Computed values

Task: estimate the r²SCAN result for PdGa7Rh8F48 [R-3] (remark: the magnetic order is undecided).
Answer: largest atomic moment 0.67 μB, magnetisation 0.02 T and lead of parallel spins over the best other order 0.0 meV per magnetic atom

Task: estimate the r²SCAN+rVV10 result for Hf5NiPb3 [P63/mcm, hexagonal].
Answer: formation energy -0.24 eV per atom